We ran DFT-r2SCAN on interstitial Si in amorphous ZrB2 (relaxation started from the biggest holes in the network, averaged over sites) (remark: a learned potential made the glass) and found that its Bader charge of Si (at the easiest hop's saddle) is 0.27 e, its Bader volume of Si (at the easiest hop's saddle) is 14.3 Å³, its magnetic moment of Si (at the easiest hop's saddle) is 0 μB and its distance from Si to its nearest atom (at the easiest hop's saddle) is 1.95 Å.